DFT results

At the r2SCAN level, Ge2 Mo3 Nb3 Si1 (space group P-62m, no. 189) shows a density ρ of 8.669 g/cc, an average distance from each atom to its closest neighbor of 2.582 Å, a cell parameter a of 7.001 Å, a c of 3.339 Å and a ⟨d⟩ from the Nb site to its 13 NNs of 2.928 Å. At the r2SCAN level, Al1 Te1 (space group Fm-3m, no. 225) shows a density ρ of 5.143 g/cc, an average distance from each atom to its closest neighbor of 2.922 Å, a cell parameter a of 5.844 Å and a ⟨d⟩ from the Al site to its 6 NNs of 2.922 Å. According to r2SCAN, C1 Hf3 N3 Ti1 (space group Pm-3m, no. 221) has a density ρ of 11.66 g/cc, an average distance from each atom to its closest neighbor of 2.247 Å, a cell parameter a of 4.493 Å and a ⟨d⟩ from the Ti site to its 6 NNs of 2.247 Å. According to r2SCAN, Cu1 In1 Se1 Si1 Te3 (space group P1, no. 1) has a density ρ of 5.437 g/cc, an average distance from each atom to its closest neighbor of 2.485 Å, a cell parameter a of 5.840 Å, a b-axis length of 5.869 Å, a c of 7.200 Å and a ⟨d⟩ from the Si site to its 4 NNs of 2.487 Å.